First-principles data

Within RPBE + transition-state theory with r²SCAN vibrations, NiAl [Pm-3m] (Ni-rich by 0.2 at.%) (remark: the same calculation in r2SCAN missed its lab check on diffusion in compounds; a lower path may exist) is found to have a Arrhenius activation energy at 300 °C of the net-transport (not tracer) diffusivity of Ni of 2.62 eV, a log10 of the net-transport (not tracer) diffusivity of Ni in cm²/s at 100 °C of -38.5, a log10 of the net-transport (not tracer) diffusivity of Ni in cm²/s at 300 °C of -26.6 and a log10 of the net-transport (not tracer) diffusivity of Ni in cm²/s at 400 °C of -23.0.